First-principles data

| Formula | Space group | Case | Method | Remark | Result |
|---|---|---|---|---|---|
| Ru2Si | Pnma, orthorhombic | (C_i–V_Ru) defect complex, vacancy on the 4c Ru site whose nearest neighbor is Si at 2.45 Å | PBEsol | not checked against measurements | formation energy relative to that of C's most stable site (extreme Ru-rich limit, where a native defect costs no energy) 1.58 eV; formation energy relative to that of C's most stable site (extreme Si-rich limit, where a native defect costs no energy) 0.90 eV; formation energy relative to that of C's most stable site (chemical potentials midway between their two extremes) 1.24 eV |
| AuAl | P2_1/m, monoclinic | (C_i–V_Al) defect complex, vacancy on the 2e Al site whose nearest neighbor is Au at 2.59 Å, cell with β = 92° | PBEsol | not checked against measurements; a lower pair with a displaced host atom isn't counted; may depend on the cell's size; only metastable, as the same atoms are lower as a pair | formation energy relative to that of C's most stable site (extreme Au-rich limit, where a native defect costs no energy) 0.96 eV; formation energy relative to that of C's most stable site (extreme Al-rich limit, where a native defect costs no energy) 2.77 eV; formation energy relative to that of C's most stable site (chemical potentials midway between their two extremes) 1.82 eV |